Calculated properties

Within B3LYP-D4/C-PCM, the first intermediate in the aqueous cleavage of the Si-N bond of Si(OH)2F-NHSiH3 (a cluster model of silicon nitride) by F⁻ with NH4⁺ (3 further explicit waters, etchant at 1 mol/L, its parts already together, associative path; at this point: adduct) is found to have a r(Si–N_leaving) of 1.750 Å. Within B3LYP-D4/C-PCM, the intermediate in aqueous HF etching of the Si-N bond of Si(OH)3-NHSi(NH2)3, a silicon nitride cluster model (3 further explicit waters, etchant at 1 mol/L, associative path; at this point: adduct) is found to have a r(Si–N_leaving) of 2.013 Å, an internuclear separation R(Si–F) of the new bond of 1.709 Å and an entering group–reaction centre–leaving group bond angle of 176 °. the first intermediate in the aqueous cleavage of the Si-N bond of SiCl(OH)2-NHSiH3 (a cluster model of nitride with leftover Cl) by F⁻ with NH4⁺ (3 further explicit waters, etchant at 1 mol/L, its parts already together, associative path; at this point: adduct) was studied in B3LYP-D4/C-PCM, where its r(Si–N_leaving) equals 1.734 Å, its internuclear separation R(Si–F) of the new bond equals 1.704 Å and its entering group–reaction centre–leaving group bond angle equals 94 °. Within B3LYP-D4/C-PCM, the first intermediate in the aqueous cleavage of the Si-N bond of SiF3-NHSiH3 (a cluster model of silicon nitride) by F⁻ (2 further explicit waters, etchant at 1 mol/L, associative path; at this point: adduct) is found to have a r(Si–N_leaving) of 1.714 Å. the intermediate of water-mediated Si-N bond cleavage in Si(OH)3-N(CH3)SiH3 (SiCN cluster model) in aqueous solution (3 further explicit waters, in pure water, associative path; at this point: adduct) was studied in B3LYP-D4/C-PCM, where its r(Si–N_leaving) equals 1.983 Å. Within B3LYP-D4/C-PCM, the second intermediate in the aqueous cleavage of the Si-N bond of SiCl(OH)2-NHSiH3 (a cluster model of nitride with leftover Cl) by HO2⁻ (keeping its O-O bond) (3 further explicit waters, etchant at 1 mol/L, associative path; at this point: adduct) is found to have a r(Si–N_leaving) of 1.907 Å. the third transition state in the aqueous cleavage of the Si-N bond of Si(OSiH3)2(NH2)-NHSiH3 (a cluster model of silicon oxynitride) by H2PO4⁻ (3 further explicit waters, etchant at 1 mol/L, associative path; at this point: Si-N breaks) was studied in B3LYP-D4/C-PCM, where its r(Si–N_leaving) equals 2.590 Å and its imaginary frequency magnitude equals 124 cm^-1. the fifth intermediate in the aqueous cleavage of the Si-N bond of Si(NH2)(OH)2-NHSiH3 (a cluster model of silicon nitride) by HF with H3PO4 (3 further explicit waters, etchant at 1 mol/L, its parts already together, associative path; at this point: adduct) was studied in B3LYP-D4/C-PCM, where its r(Si–N_leaving) equals 1.945 Å, its internuclear separation R(Si–F) of the new bond equals 1.644 Å and its entering group–reaction centre–leaving group bond angle equals 87 °. Within ωB97X-D3(BJ), the product complex of the gas-phase ligand exchange Hf(N(CH3)2)4 + SiH2Cl2 → Hf(N(CH3)2)3Cl + SiH2ClN(CH3)2 (spin-zero state) is found to have a Si–N separation for the bond created by the reaction of 1.81 Å and a Mayer bond order (MBO) of the Si–N bond created during the reaction of 0.84. the first intermediate in the aqueous cleavage of the Si-N bond of Si(SiH3)2(NH2)-NHSiH3 (a cluster model of silicon-rich nitride) by OH⁻ (3 further explicit waters, etchant at 1 mol/L, associative path; at this point: adduct) was studied in B3LYP-D4/C-PCM, where its r(Si–N_leaving) equals 1.779 Å, its internuclear separation R(Si–O) of the new bond equals 1.819 Å and its entering group–reaction centre–leaving group bond angle equals 86 °. the reactant complex of the gas-phase ligand exchange Cu(iPr-amd) + SiH2I2 → CuI + SiH2IN(C(CH3)(NCH(CH3)2))(CH(CH3)2) (singlet; iPr-amd: N,N'-diisopropylacetamidinate) was studied in ωB97X-D3(BJ), where its Si–N separation for the bond created by the reaction equals 3.78 Å and its Mayer bond order (MBO) of the Si–N bond created during the reaction equals 0.03. Within B3LYP-D4/C-PCM, the fourth intermediate in the aqueous cleavage of the Si-N bond of Si(OSiH3)(NH2)2-NHSiH3 (a cluster model of silicon oxynitride) by HF2⁻ with NH4⁺ (3 further explicit waters, etchant at 1 mol/L, its parts already together, associative path; at this point: adduct) is found to have a r(Si–N_leaving) of 1.956 Å. the intermediate in the aqueous cleavage of the Si-N bond of Si(OPO(OH)2)(OH)2-NHSiH3 (a cluster model of nitride in phosphoric acid) by F⁻ with NH4⁺ (3 further explicit waters, etchant at 1 mol/L, its parts already together, associative path; at this point: adduct) was studied in B3LYP-D4/C-PCM, where its r(Si–N_leaving) equals 1.975 Å, its internuclear separation R(Si–F) of the new bond equals 1.703 Å and its entering group–reaction centre–leaving group bond angle equals 178 °. the second transition state in the aqueous cleavage of the Si-N bond of Si(OH)2F-NHSiH3 (a cluster model of silicon nitride) by OH⁻ with N(CH3)4⁺ (3 further explicit waters, etchant at 1 mol/L, its parts already together, associative path; at this point: H transfer) was studied in B3LYP-D4/C-PCM, where its r(Si–N_leaving) equals 1.910 Å and its imaginary frequency magnitude equals 1032 cm^-1. the first TS in the aqueous-phase, H3PO4-promoted hydrolysis of the Si-N bond of silicon nitride modeled as the cluster Si(OH)3-NHSiF3 (3 further explicit waters, etchant at 1 mol/L, associative path; at this point: Si-O forms and H transfer) was studied in B3LYP-D4/C-PCM, where its r(Si–N_leaving) equals 1.897 Å, its imaginary frequency magnitude equals 920 cm^-1, its internuclear distance of the nascent Si–O bond equals 1.911 Å and its angle between the forming bond and the leaving-group bond equals 177 °. Within B3LYP-D4/C-PCM, the second intermediate minimum on the reaction path for Si–N bond rupture by H2O with H3PO4 assistance in the water-solvated SiN_x model cluster Si(NH2)(OH)2-NH2 (3 further explicit waters, etchant at 1 mol/L, associative path; at this point: adduct) is found to have a r(Si–N_leaving) of 1.742 Å. the fourth intermediate in the aqueous cleavage of the Si-N bond of Si(NH2)F2-NHSiH3 (a cluster model of silicon nitride) by H2F3⁻ (3 further explicit waters, etchant at 1 mol/L, associative path; at this point: adduct) was studied in B3LYP-D4/C-PCM, where its r(Si–N_leaving) equals 1.990 Å, its internuclear separation R(Si–O) of the new bond equals 1.730 Å and its entering group–reaction centre–leaving group bond angle equals 90 °. the second intermediate formed during Si–N scission of the Si3N4 model cluster Si(NH2)2(OH)-NHSiH3 by HF2⁻ in water (1 further explicit water, etchant at 1 mol/L, associative path; at this point: adduct) was studied in B3LYP-D4/C-PCM, where its r(Si–N_leaving) equals 1.816 Å, its internuclear separation R(Si–F) of the new bond equals 1.744 Å and its entering group–reaction centre–leaving group bond angle equals 88 °. the first intermediate in the aqueous cleavage of the Si-N bond of Si(NH2)(OH)2-N(SiH3)2 (a cluster model of silicon nitride) by two HF (3 further explicit waters, etchant at 1 mol/L, its parts already together, associative path; at this point: adduct) was studied in B3LYP-D4/C-PCM, where its r(Si–N_leaving) equals 1.747 Å, its internuclear separation R(Si–F) of the new bond equals 1.708 Å and its entering group–reaction centre–leaving group bond angle equals 93 °. Within ωB97X-D3(BJ), the product complex of the gas-phase ligand exchange Sc(N(CH3)2)3 + Si2H6 → ScH(N(CH3)2)2 + CH3N(CH3)SiH2SiH3 (spin-zero state) is found to have a Si–N separation for the bond created by the reaction of 1.79 Å and a Mayer bond order (MBO) of the Si–N bond created during the reaction of 0.87.